First-principles data

| compound | theory | remark | result |
|---|---|---|---|
| Fm-3m ZrO2(111) on Pbcn MgTe2O5(010) | r2SCAN+rVV10 with HSE06 band edges | - | valence band step from MgTe2O5 to ZrO2 -1.39 eV; conduction band step from MgTe2O5 to ZrO2 0.331 eV |
| Fm-3m Al(100) on Fm-3m Fe3Si(100), fit 2 | r2SCAN+rVV10 | - | work of separation 4.45 J/m^2; shortest interatomic distance across the interface 2.52 Å; contact potential Vc 0.00115 eV |
| P6_3/mmc WS2(0001) on I4/mcm SrS2(112) | r2SCAN+rVV10 with HSE06 band edges | - | valence band step from SrS2 to WS2 -0.786 eV; conduction band step from SrS2 to WS2 -1.66 eV |
| Fm-3m HgF2(111) on P6_3mc ZnO(0001)A | r2SCAN+rVV10 with HSE06 band edges | - | valence band step from ZnO to HgF2 -1.78 eV; conduction band step from ZnO to HgF2 -1.81 eV |
| Fm-3m Ag(111) on C2/c Lu2SiO5(11-1) | r2SCAN+rVV10 with HSE06 band edges | this method failed a lab check: a barrier's change between two metals on one substrate | Ec − EF at the interface 2.65 eV; EF − Ev at the interface 3.87 eV |
| Fm-3m HoTe(100) on Fm-3m KCl(100) | r2SCAN+rVV10 | - | shortest interatomic distance across the interface 3.19 Å; interface dipole 2.21 eV |
| Pnma SrGd2O4(100) on Fd-3m Ge(111), lattice match 3 | r2SCAN+rVV10 with HSE06 band edges | 4f levels left out | valence band step from Ge to SrGd2O4 -2.74 eV; conduction band step from Ge to SrGd2O4 1.67 eV |
| I-42m Cu2CdSiTe4(001) on P4mm BaTiO3(100) | r2SCAN+rVV10 | - | work of separation 0.598 J/m^2; shortest interatomic distance across the interface 1.93 Å; interface dipole 0.292 eV |
| P6_3/mmc LaSeF(10-10) on P4mm BaTiO3(100) | r2SCAN+rVV10 | - | work of separation 0.779 J/m^2; shortest interatomic distance across the interface 1.99 Å; interface dipole -0.452 eV |
| P6_3/mmc Zr2InN(0001) on I-42m Cu2HgGeS4(001) | r2SCAN+rVV10 | this method failed a lab check: work of separation | work of separation 3.59 J/m^2 |
| I41/amd TbPO4(100) on Fm-3m ThO2(111) | r2SCAN+rVV10 with HSE06 band edges | 4f levels left out | valence band step from ThO2 to TbPO4 -0.599 eV; conduction band step from ThO2 to TbPO4 1.28 eV |
| Pnma GdAlO3(110) on Fm-3m K2Se(111) | r2SCAN+rVV10 with HSE06 band edges | 4f levels left out | valence band step from K2Se to GdAlO3 -2.95 eV; conduction band step from K2Se to GdAlO3 0.923 eV |